Computed values

DFT-HSE06 predicts that CoO6Si2Zn (C2/c, #15) (remark: the magnetic order is undecided) has a magnetization M of 0.00 μB per atom.
HSE06+D3 gives N3S3F3 (R-3) a magnetization M of 0.00 μB per atom.
r2SCAN+rVV10 predicts that F48Ge3S8Tc (C2/m, #12) (remark: the magnetic order is undecided) has a magnetization M of 0.05 μB per atom.
DFT-r2SCAN predicts that Hg3Ho (P6_3/mmc, #194) (remark: 4f moments left out) has a magnetization M of 0.00 μB per atom.
DFT-r2SCAN predicts that InO4Pa (I4_1/amd, #141) has a magnetization M of 0.00 μB per atom.
revTPSS predicts that Ag6InSr2 (P-3m1, #164) has a magnetization M of 0.00 μB per atom.
DFT-r2SCAN gives Ca12PtV7O32 (P1) (remark: the magnetic order is undecided) a magnetization M of 0.02 μB per atom.
DFT-r2SCAN predicts that RbK3Os2O6 (P-3) has a magnetization M of 0.00 μB per atom.
DFT-r2SCAN predicts that BOs2Zn2 (Cmcm, #63) (remark: the magnetic order is undecided) has a magnetization M of 0.00 μB per atom.
DFT-r2SCAN gives PrCoAl4 (Pmma) (remark: 4f moments left out) a magnetization M of 0.00 μB per atom.
DFT-r2SCAN predicts that CuGaSe3Zn (Cm, #8) has a magnetization M of 0.00 μB per atom.
DFT-r2SCAN predicts that Ru3Pt (Pm-3m) has a magnetization M of 0.00 μB per atom.
r2SCANh predicts that Ag16O32Si7WZn8 (P1, #1) has a magnetization M of 0.00 μB per atom.
r2SCAN+rVV10 predicts that BaNi2Sn2 (P4/nmm, #129) has a magnetization M of 0.00 μB per atom.
r2SCAN+rVV10 gives Hg3Se4Tl2 (C2/c, #15) a magnetization M of 0.00 μB per atom.
DFT-r2SCAN predicts that V16TeSe15 (Fmm2) has a magnetization M of 0.00 μB per atom.
DFT-r2SCAN predicts that Y3P2Te (P-3m1) has a magnetization M of 0.00 μB per atom.
DFT-r2SCAN gives CoMg2Sc2 (I4/mmm, #139) a magnetization M of 0.00 μB per atom.
DFT-r2SCAN gives Ni5Si (Cmmm, #65) a magnetization M of 0.32 μB per atom.
DFT-r2SCAN predicts that B36CaSc17 (R-3m, #166) has a magnetization M of 0.00 μB per atom.
DFT-r2SCAN predicts that Ge2IrNi (P2_1/m, #11) has a magnetization M of 0.00 μB per atom.
DFT-r2SCAN predicts that Ag2CuAsS4 (I-4) has a magnetization M of 0.00 μB per atom.
DFT-r2SCAN gives AlCaSiZn2 (I4mm, #107) a magnetization M of 0.00 μB per atom.
r2SCAN+U+rVV10 predicts that rhombohedral Bi2Te3 (R-3m) has a magnetization M of 0.00 μB per atom.
DFT-HSE06 gives O6SnTi2 (P4_2/mnm, #136) a magnetization M of 0.00 μB per atom.
r2SCANh predicts that AlHg17Mg18S36 (C2, #5) has a magnetization M of 0.00 μB per atom.
DFT-r2SCAN predicts that Si2BP (Pna21) has a magnetization M of 0.00 μB per atom.
DFT-r2SCAN predicts that MgAgAl (Amm2) has a magnetization M of 0.00 μB per atom.
DFT-r2SCAN predicts that TiNb4In (Cm) has a magnetization M of 0.00 μB per atom.
r2SCAN+rVV10 gives Sc5Se7 (C2/m, #12) a magnetization M of 0.00 μB per atom.
DFT-r2SCAN predicts that Mn10Pb3Sn3 (P-62m, #189) has a magnetization M of 2.47 μB per atom.
r2SCAN+D4 predicts that V2O2(OH)3 (Cm) has a magnetization M of 0.00 μB per atom.